Computed values

RP Sr$_{5}$Ti$_{4}$O$_{13}$, (001) film at +1% biaxial strain, space group Cmc21, the ideal Ruddlesden-Popper cell's axes a ≤ b
functional: DFT-PBEsol
remark: not checked against measurements; functionals disagree on how polar it is; the cell is polar, so this may be a frozen ferroelectric's response; its symmetry isn't settled
ionic polarization calculated from formal charges: 11.9 μC cm⁻²

Ba-substituted perovskite SrTiO$_{3}$ (3 Ba on Sr sites per 4 formula units), lowest arrangement found, (001) film at -1% biaxial strain, space group Pm, pseudocubic axes a ≤ b
functional: r²SCAN+rVV10
remark: not checked against measurements; functionals give different space groups; for one orientation of the dopants; the cell is polar, so this may be a frozen ferroelectric's response; omits the quantum motion that keeps real SrTiO3 non-polar; includes local shifts around the defects
ionic polarization calculated from formal charges: 20.9 μC cm⁻²

perovskite SrTiO3, (001) film at -3% biaxial strain, space group I4cm, pseudocubic axes a ≤ b
functional: r²SCAN+rVV10
remark: not checked against measurements; the cell is polar, so this may be a frozen ferroelectric's response; omits the quantum motion that keeps real SrTiO3 non-polar
ionic polarization calculated from formal charges: 20.6 μC cm⁻²

perovskite SrTiO3 with 1 Hf for Ti in 4 formula units, (001) film at +1% biaxial strain, space group P1, pseudocubic axes a ≤ b
functional: DFT-PBEsol
remark: not checked against measurements; for one orientation of the dopants; the cell is polar, so this may be a frozen ferroelectric's response; omits the quantum motion that keeps real SrTiO3 non-polar; includes local shifts around the defects
ionic polarization calculated from formal charges: 18.8 μC cm⁻²

Ga-doped rutile TiO$_{2}$ with 2 Ga replacing Ti and 1 O vacancy per 8 formula units, lowest-energy configuration found, (110) film under 0% biaxial strain, space group P1, ideal rutile axes with a ≤ b
functional: DFT-PBEsol
remark: not checked against measurements; functionals disagree on whether it's polar; for one orientation of the dopants; the cell is polar, so this may be a frozen ferroelectric's response; undoped rutile TiO2 comes out much too soft; includes local shifts around the defects
ionic polarization calculated from formal charges: 12.9 μC cm⁻²

Be-doped rutile TiO$_{2}$ with 1 Be replacing Ti and 1 O vacancy per 12 formula units, stress-free P1 cell, most stable atomic arrangement found, axes from the ideal rutile unit cell (a ≤ b)
functional: DFT (LDA)
remark: not checked against measurements; the cell is polar, so this may be a frozen ferroelectric's response; undoped rutile TiO2 comes out much too soft; includes local shifts around the defects
ionic polarization calculated from formal charges: 11.4 μC cm⁻²

rutile-phase TiO$_{2}$ doped substitutionally with 1 Be in place of Ti and interstitially with 2 H per 8 formula units, stress-free P1 cell, most stable atomic arrangement found, axes from the ideal rutile unit cell (a ≤ b)
functional: DFT-PBEsol
remark: not checked against measurements; the rutile cell is partly reconstructed; the cell is polar, so this may be a frozen ferroelectric's response; undoped rutile TiO2 comes out much too soft; includes local shifts around the defects
ionic polarization calculated from formal charges: 15.6 μC cm⁻²

perovskite CaTiO3, (110) film at +2% biaxial strain, space group Pna21, pseudocubic axes a ≤ b
functional: DFT (LDA)
remark: not checked against measurements; the cell is polar, so this may be a frozen ferroelectric's response
ionic polarization calculated from formal charges: 11.6 μC cm⁻²